DFT results

We ran HSE06 hybrid DFT on an Ir_Si center in low quartz (SiO2) (total magnetic moment 1 μB for q = +2 and 0 μB for q = +1) and found that its transition level above valence band (+2/+1) is 0.14 eV and its transition level below conduction band (+2/+1) is 7.68 eV. When a N_i center in bixbyite In2O3 (lowest-energy configuration for each charge state) is calculated with HSE06 hybrid DFT (remark: not checked against measurements), the transition level above valence band (+3/+2) is 0.99 eV, the pressure coefficient of the transition level's height above the valence band (+3/+2) is -32 meV/GPa and the pressure coefficient of the transition level's depth below the conduction band (+3/+2) is 69 meV/GPa. We ran G0W0@r²SCAN + r²SCAN+rVV10 relaxation energies on a W_As center in monoclinic As2Te3 (Wyckoff letter i, multiplicity 4, bonded to 6 Te, mean bond length 2.87 Å) (remark: spin-orbit coupling matters here, and is left out; less sure for a partly filled d or f shell; a charge may not be stable; not converged with the cell's size; not checked against measurements) and found that its transition level above valence band (+3/+2) is 0.23 eV. We ran rev-vdW-DF2 on P substitutional at the S site of freestanding single-layer 1T-ZrS2 (remark: a carrier spreads over the cell; one charge is never the lowest in HSE06 (negative U); such values missed their lab check) and found that its transition level above valence band (+1/0) is 0.47 eV, its transition level below conduction band (+1/0) is 0.67 eV, its transition level relative to the vacuum level (+1/0) is -6.13 eV, its transition level above valence band (0/-1) is 0.26 eV, its transition level below conduction band (0/-1) is 0.88 eV and its transition level relative to the vacuum level (0/-1) is -6.33 eV. When a Ga_Zr center in ordered Hf0.5Zr0.5O2 [#2] (alloy with an ordered atomic arrangement) is calculated with r²SCAN with HSE06 band edges + a polaron self-interaction correction (remark: a charge may not be stable; the host's gap may be too narrow; the carriers probably lie mostly on the host's atoms; this method missed its lab check), the transition level above valence band (+1/0) is 0.93 eV, the transition level below conduction band (+1/0) is 4.45 eV, the transition level above valence band (0/-1) is 1.05 eV and the transition level below conduction band (0/-1) is 4.33 eV. We ran r²SCAN+rVV10 on r²SCAN geometries on one excess Mo atom in hydrogenated a-SiN at 20 at.% H (energetically preferred site of each cell, arithmetic mean over cells) (remark: not checked against measurements; the glass is a bond-switching model) and found that its transition level above valence band (+1/0) is 2.09 eV. We ran r²SCAN+rVV10+SOC on substitutional Ga on the Sn site in a freestanding puckered SnS monolayer (remark: such values missed their lab check) and found that its transition level above valence band (+1/-1) is 0.99 eV, its transition level below conduction band (+1/-1) is 0.80 eV and its transition level relative to the vacuum level (+1/-1) is -3.98 eV. When Os on Si's site in β-Si3N4 [P63/m] (net spin 1 μB at charge -3 and 2 μB at charge -4) is calculated with HISS (remark: one charge is never the lowest (negative U); the spin is unsure; an unsure charge correction; this method missed its lab check), the transition level above valence band (-3/-4) is 5.29 eV and the transition level below conduction band (-3/-4) is 1.34 eV. When the Vac_O–Vac_O complex in monoclinic HfO2 [#14] (lowest-energy configuration for each charge state) is calculated with DD-r²SCAN (remark: its two charges lie on unlike sites or axes; not checked against measurements), the transition level above valence band (+1/0) is 4.69 eV, the pressure coefficient of the transition level's height above the valence band (+1/0) is 7 meV/GPa and the pressure coefficient of the transition level's depth below the conduction band (+1/0) is 1 meV/GPa. When (CH3)_S in free-standing monolayer 2H-MoS2 is calculated with r²SCAN+rVV10+SOC (remark: the same atoms are lower as another defect; such values missed their lab check), the transition level above valence band (+1/0) is 0.89 eV, the transition level below conduction band (+1/0) is 0.84 eV, the transition level relative to the vacuum level (+1/0) is -5.24 eV, the transition level above valence band (0/-1) is 1.82 eV, the transition level below conduction band (0/-1) is -0.10 eV and the transition level relative to the vacuum level (0/-1) is -4.30 eV. As measured, Si (Fd-3m) has a defect level above the valence band of 0.76 eV (for Ni, acceptor) and a defect level below the conduction band of 0.43 eV (for Ni, acceptor). We ran DD-RSH-CAM on a Ni_Si center in Si (remark: less sure for a partly filled d or f shell; this method missed its lab check) and found that its transition level above valence band (0/-1) is 0.43 eV and its transition level below conduction band (0/-1) is 0.66 eV. We ran r²SCAN+rVV10 on Re on Mo's site beside an adatom of H in free-standing monolayer 2H-MoSe2 (remark: the same atoms are lower as another defect; such values missed their lab check) and found that its transition level above valence band (+2/+1) is -0.07 eV, its transition level below conduction band (+2/+1) is 1.64 eV, its transition level relative to the vacuum level (+2/+1) is -5.65 eV, its transition level above valence band (+1/0) is 0.38 eV, its transition level below conduction band (+1/0) is 1.19 eV and its transition level relative to the vacuum level (+1/0) is -5.20 eV.